First-principles data

orthorhombic Cu2SrGeS4 [Pmn21, No. 31] by r2SCAN => electron effective mass m* 0.25 m_0
PbP2O6 [P21/c] by r2SCAN => electron effective mass m* 1.00 m_0
monoclinic cysteine [P21/c, No. 14] by r2SCAN+rVV10 => electron effective mass m* 3.60 m_0
monoclinic IrNaF6 [C2/m, No. 12] by r2SCAN => electron effective mass m* 38.00 m_0
monoclinic FeLiGe2O6 [C2/c, No. 15] by r2SCAN+U => electron effective mass m* 47.00 m_0
monoclinic HoDy2Rb3O6 [C2/m, No. 12] by r2SCAN => electron effective mass m* 0.58 m_0
cubic ZnLu2Se4 [Fd-3m, No. 227] by r2SCAN+rVV10 => electron effective mass m* 0.21 m_0
orthorhombic vanadium pentoxide [Pnma, No. 62] by r2SCAN+rVV10 => electron effective mass m* 3.80 m_0
monoclinic TmDyNa2Te4 [P2/m, No. 10] by r2SCAN+rVV10 => electron effective mass m* 0.47 m_0
tetragonal VZnMg6O8 [P4/mmm, No. 123] by r2SCAN+U => electron effective mass m* 0.37 m_0
tetragonal NdCsS4 [P4/nbm, No. 125] by r2SCAN+rVV10 => electron effective mass m* 0.59 m_0
triclinic C18H20Cl6N2O2Pt [P-1, No. 2] by r2SCAN+rVV10 => electron effective mass m* 1.70 m_0
triclinic C15H13NO2 [P-1, No. 2] by r2SCAN+rVV10 => electron effective mass m* 5.60 m_0
trigonal Ag2Fr3F9 [P-3m1, No. 164] by r2SCAN => electron effective mass m* 4.50 m_0
tetragonal CuAgTl2Cl4 [I-42m, No. 121] by r2SCAN+rVV10 => electron effective mass m* 0.40 m_0
hexagonal CdRbSb [P63/mmc, No. 194] by r2SCAN+rVV10 => electron effective mass m* 0.05 m_0
BaCo(PO4)2 [C2/m] by r2SCAN+U => electron effective mass m* 5.60 m_0
triclinic K4H5PO16S3 [P1, No. 1] by r2SCAN => electron effective mass m* 0.56 m_0
trigonal RaNaPO4 [P3m1, No. 156] by r2SCAN => electron effective mass m* 0.45 m_0
tetragonal AlInN2 [I-42d, No. 122] by r2SCAN => electron effective mass m* 0.21 m_0
tetragonal NaClF4 [I-4m2, No. 119] by r2SCAN => electron effective mass m* 2.10 m_0
orthorhombic CuLi2IBr2 [Cmc21, No. 36] by r2SCAN+rVV10 => electron effective mass m* 0.34 m_0
Rb2Cd2(SO4)3 [P213] by r2SCAN => electron effective mass m* 0.53 m_0
monoclinic NpPb2KBr8 [P2/m, No. 10] by r2SCAN+rVV10 => electron effective mass m* 38.00 m_0